In2SiS3 in P-1, sheet, 1 layer by r2SCAN+rVV10 -> electron affinity 2.74 eV